Simulation summary

paratellurite (TeO2), Cr on the Te site (CrTe) / DD-RSH-CAM / shortest Cr–O separation, defect charge +2 1.52 Å / off-center displacement of Cr (charge state +2) 0.48 Å / shortest Cr–O separation, defect charge +1 1.60 Å / off-center displacement of Cr (charge state +1) 0.39 Å / shortest Cr–O separation, defect charge 0 1.64 Å / off-center displacement of Cr (charge state 0) 0.38 Å
clean Si(001)-(2×1) surface with rebonded SB step edges, reaction SiH2Cl2(g) → SiHCl2* + H* (dissociative adsorption) at two neighbouring rebonded atoms at a step's foot (bare Si and bare Si), in-plane supercell area 4.73 nm² / transition-state theory on r2SCAN+rVV10 (remark: this method missed its lab check on barriers; the steps were kept buckled, though a level form with spins is lower in some methods) / base-10 logarithm of the rate constant (s⁻¹) at 800 °C, with the adsorbed state as the initial state 11.2 / base-10 logarithm of the rate constant (s⁻¹) at 1000 °C, with the adsorbed state as the initial state 11.4